With PBEsol on HSE06 geometries, we obtain for the vacancy-Cl pair (VO–ClO) in monoclinic ZrO2 (P2_1/c) (charge +2, spin 1/2, on the O site with 3 Zr at a mean 2.09 Å and the O site with 3 Zr at a mean 2.09 Å, about C1 symmetry, nucleus: Zr with 5 O at 2.02 to 2.14 Å and 1 Cl at 2.43 Å, 3.61 Å from the atom with the most spin) (remark: hardly checked against measurements for such a metal; the orbital term is left out, and may be large; the isotropic part lacks core polarization) an axial hyperfine parameter b of ⁹¹Zr (defined by A∥ = a + 2b) of -7.07 MHz. With DD-PBE0 on HSE06 geometries, we obtain for the Si-Si pair (SiHf–SiHf) in HfZrO4 (Pc) (polar orthorhombic phase, Hf and Zr in alternate (001) planes, charge +1, spin 1/2, about C1 symmetry, nucleus: Zr with 7 O at 2.05 to 2.66 Å, 2.66 Å from the atom with the most spin) (remark: a lower, rearranged state exists; the isotropic part lacks core polarization) an axial hyperfine parameter b of ⁹¹Zr (defined by A∥ = a + 2b) of 0.16 MHz.